Li3Al (2 1 1) (space group Pm-3m, No. 221) | r²SCAN | surface energy per unit area 0.40 J m-2